Calculated properties

gaseous IrHF (name: fluorohydridoiridium) was studied in ωB97M-V//ωB97X-D3(BJ), where its contribution of iridium 6s atomic orbitals to the molecular orbital holding the excess electron in the relaxed anion equals 53 %, its contribution of iridium 5d atomic orbitals to the molecular orbital holding the excess electron in the relaxed anion equals 44 % and its √⟨r²⟩ of the excess-electron orbital at the anion's equilibrium structure equals 1.6 angstrom.

Within ωB97M-V//ωB97X-D3(BJ), gaseous IrF (name: iridium monofluoride) is found to have a contribution of iridium 6s atomic orbitals to the molecular orbital holding the excess electron in the relaxed anion of 55 %, a contribution of iridium 5d atomic orbitals to the molecular orbital holding the excess electron in the relaxed anion of 16 %, a contribution of fluorine 2p atomic orbitals to the molecular orbital holding the excess electron in the relaxed anion of 12 %, a proportion of the additional electron's orbital in the relaxed negative ion not described by the free atoms' occupied shells of 15 % and a √⟨r²⟩ of the excess-electron orbital at the anion's equilibrium structure of 1.8 angstrom.